Computed values

LDA run on Mg2 O6 Si1 Sn1 (No. 9) (remark: doubtful) finished: hole eff. mass (directional harmonic avg.) = 3.402 mₑ
LDA run on S1 Ta1 Te1 (No. 216) (remark: doubtful) finished: DOS near E_F (about ±0.4 eV) = 0.644 states/eV per atom